DFT results

the loss of one Cl atom from adsorbed MoOCl₄ to the Mo(110) surface, leaving MoOCl₃* and Cl*, at a chlorine precoverage of 8.0 atoms per nm² (slab area 1.12 × 10⁻¹⁴ cm² per cell) was studied in RPBE//rev-vdW-DF2 (remark: the layer rearranges into a higher form than its reference, and a lower one may exist; any barrier to entering the layer is left out; only an estimate, as no saddle converged; the top lies below the separated reactants or products), where its transition-state energy relative to the gas-phase reactant equals -0.09 eV.
Within RPBE//rev-vdW-DF2, H scission step SiH₃OC(CF₃)(CHC(CF₃)(O))* → SiH₂OC(CF₃)(CHC(CF₃)(O))* + H* on the (111) facet of Ir (remark: the path may rise further; it probably has a faster way to split; only an estimate, as no saddle converged) is found to have a transition-state energy relative to the gas-phase reactant of 0.48 eV.
the reaction Al(acac)I2* → Al(acac)I* + I* on Al/Rh-terminated RhAl(110) (acac: acetylacetonate) was studied in rev-vdW-DF2 (remark: this method missed its lab check; the barrier may be too low, as DFT didn't follow the whole path), where its transition-state energy relative to the gas-phase reactant equals -2.95 eV.
the surface reaction SiF₃CH₃_ads → CH₃_ads + SiF₃_ads on Mo₃Si(110), Si termination was studied in RPBE//rev-vdW-DF2 (remark: DFT didn't follow the whole path), where its transition-state energy relative to the gas-phase reactant equals 1.62 eV.
the elementary step Si₂H₆* → SiH₃SiH₂* + H* on the Ru/Si-terminated (110) surface of RuSi in the CsCl structure type was studied in RPBE//rev-vdW-DF2 (remark: it probably has a faster way to split), where its transition-state energy relative to the gas-phase reactant equals -1.20 eV.
Within rev-vdW-DF2, RhCl(PF₃)₂* dissociation into RhCl(PF₃)* and PF₃* on H-precovered Rh(111) (5.1 H/nm²) (slab area 1.57 × 10⁻¹⁴ cm² per cell) (remark: this method missed its lab check on clean surfaces' barriers) is found to have a transition-state energy relative to the gas-phase reactant of -2.98 eV and a change in apparent activation energy relative to the clean surface, both measured from the gas phase of 0.22 eV.
Within RPBE//rev-vdW-DF2, the reaction Ru(EtCp)(dmpd)* → Ru(EtCp)* + dmpd* on Ru(0001) (dmpd: 2,4-dimethylpentadienyl) (remark: only an estimate, as no saddle converged) is found to have a transition-state energy relative to the gas-phase reactant of 1.51 eV.
Within RPBE//rev-vdW-DF2, SiHI₃(ads) → SiI₃(ads) + H(ads) on Si-terminated TaSi₂(101̄2) is found to have a transition-state energy relative to the gas-phase reactant of 0.68 eV.
Within RPBE//rev-vdW-DF2, the reaction SiBr3Cl* → SiBr2Cl* + Br* on Si-terminated C49-TiSi2(021) (axes a < c < b) (remark: DFT didn't follow the whole path) is found to have a transition-state energy relative to the gas-phase reactant of 1.11 eV.
Within rev-vdW-DF2, the reaction CH3NH2* → CH3NH* + H* on Sc/Si-terminated ScSi(010) (axes c < a < b) (remark: this method missed its lab check) is found to have a transition-state energy relative to the gas-phase reactant of -0.18 eV.
surface decomposition of SiH₃Cl* to SiH₃* + Cl* on the Si termination of tetragonal-phase MoSi₂(112) was studied in RPBE//rev-vdW-DF2, where its transition-state energy relative to the gas-phase reactant equals 0.66 eV.
Within optB88-vdW//rev-vdW-DF2, surface decomposition of SiBr₂I₂* to SiBrI₂* + Br* on the Si termination of tetragonal-phase WSi₂(112) (remark: the same calculation in rev-vdW-DF2 missed its lab check) is found to have a transition-state energy relative to the gas-phase reactant of -1.21 eV.
conversion of the ring species cyclo[CH₂CH₂CH₂CHCH]* to cyclo[CH₂CH₂CHCHCH]* with release of H* onto Cu(111) was studied in RPBE//rev-vdW-DF2, where its transition-state energy relative to the gas-phase reactant equals 1.86 eV.
Within RPBE//rev-vdW-DF2, the reaction H2* → 2 H* on Al-terminated θ-CuAl2(001) precovered with 9.6 Cl per nm² (1.46 nm² cell) (remark: the layer has a lower arrangement that the search missed; the saddle has no imaginary mode on a rigid slab; the surface itself rearranges; may include a further rebuilding of the surface; DFT didn't follow the whole path) is found to have a transition-state energy relative to the gas-phase reactant of 1.20 eV.
the elementary step SiH₄* → SiH₃* + H* on the Si-terminated (011) surface of PtSi (axes b < a < c) was studied in RPBE//rev-vdW-DF2, where its transition-state energy relative to the gas-phase reactant equals 0.65 eV.
Within RPBE//rev-vdW-DF2, SiH₂I₂* ⟶ SiHI₂* + H* at the Ni-terminated (100) facet of δ-phase Ni₂Si (lattice constants b < a < c) (remark: it probably has a faster way to split; the top lies below the separated reactants or products) is found to have a transition-state energy relative to the gas-phase reactant of -1.42 eV.
the reaction Co(Me-amd)2* → Co(CH3NC(CH3)NCH2)(Me-amd)* + H* on Co/Si-terminated CoSi(100) precovered with 6.4 Cl per nm² (1.56 nm² cell, Me-amd: N,N'-dimethylacetamidinate) was studied in RPBE//rev-vdW-DF2, where its transition-state energy relative to the gas-phase reactant equals 2.63 eV.
SiF₃CH₃(ads) → SiF₂CH₃(ads) + F(ads) on Si-terminated CoSi₂(111) was studied in RPBE//rev-vdW-DF2, where its transition-state energy relative to the gas-phase reactant equals 1.54 eV.
Within rev-vdW-DF2, the reaction Ni(iPr-amd)2* → Ni(CH3CH(CH3)NC(CH2)NCH(CH3)CH3)(iPr-amd)* + H* on Ni/Si-terminated NiSi(111) precovered with 2.6 Si per nm² (1.54 nm² cell, iPr-amd: N,N'-diisopropylacetamidinate) (remark: this method missed its lab check on clean surfaces' barriers) is found to have a transition-state energy relative to the gas-phase reactant of -0.86 eV.
Within optB88-vdW//rev-vdW-DF2, the reaction Ni(PF3)4* → Ni(PF3)3* + PF3* on Al/Ni-terminated NiAl(110) precovered with 4.9 Al(CH3) per nm² (1.64 nm² cell) (remark: the same calculation in rev-vdW-DF2 missed its lab check on clean surfaces' barriers; any barrier to entering the layer is left out; only an estimate, as no saddle converged) is found to have a transition-state energy relative to the gas-phase reactant of -0.19 eV.
the reaction AlH3(N(CH3)3)* → AlH3* + N(CH3)3* on Al/Sc-terminated Al3Sc(111) precovered with 10.3 Sc per nm² (1.16 nm² cell) was studied in rev-vdW-DF2 (remark: this method missed its lab check on clean surfaces' barriers; further bonds break past the saddle), where its transition-state energy relative to the gas-phase reactant equals -2.17 eV.